First-principles data

K₂Na₂PoTe (P4mm, No. 99), SL with (m, n) = (1, 1) by HSE → onset of strong absorption (10 per μm) 3.451 eV, reflectance at 589 nm 15.19 %, refractive index at 589 nm 2.277, extinction coefficient at 589 nm 0.001, refractive index at 193 nm 1.468, extinction coefficient at 193 nm 1.656
AuLaO₃ (Ama2, No. 40) by GGA-PBEsol → onset of strong absorption (10 per μm) 2.584 eV, reflectance at 589 nm 23.65 %, refractive index at 589 nm 2.893, extinction coefficient at 589 nm 0.043, refractive index at 193 nm 2.141, extinction coefficient at 193 nm 1.132
BCuHg₂S₂Se₂ (C2, No. 5), SL with (m, n) = (1, 1) by HSE → onset of strong absorption (10 per μm) 2.028 eV, reflectance at 589 nm 30.71 %, refractive index at 589 nm 3.404, extinction coefficient at 589 nm 0.507, refractive index at 193 nm 2.269, extinction coefficient at 193 nm 1.598
SrMgPF (P4/nmm) by GGA-PBEsol → onset of strong absorption (10 per μm) 2.998 eV, reflectance at 589 nm 24.29 %, refractive index at 589 nm 2.943, extinction coefficient at 589 nm 0.015, refractive index at 193 nm 0.752, extinction coefficient at 193 nm 1.832
reidite (ZrSiO4) (I41/a) by DD-RSH-CAM → onset of strong absorption (10 per μm) 7.498 eV, reflectance at 589 nm 9.469 %, refractive index at 589 nm 1.889, extinction coefficient at 589 nm 0.000, refractive index at 193 nm 2.138, extinction coefficient at 193 nm 0.000 [expt.: ZrSiO4 (zircon, I41/amd): refractive index = 1.96]
AsB₂P (P4̄m2, No. 115), SL with (m, n) = (2, 2) by MGGAC → onset of strong absorption (10 per μm) 4.131 eV, reflectance at 589 nm 24.55 %, refractive index at 589 nm 2.964, extinction coefficient at 589 nm 0.002, refractive index at 193 nm 5.051, extinction coefficient at 193 nm 2.958